Q: What does HISS give for a neutral missing tin atom (site 2 of 3) in orthorhombic AgSn5 (Fmmm) (24 atoms per supercell)?
A: The density of states within about 0.4 eV of the Fermi level is 0.374 states/eV per atom.